## (10-13) BeBaSi surface in P63/mmc
r2SCAN+rVV10 results
work function: 2.46 eV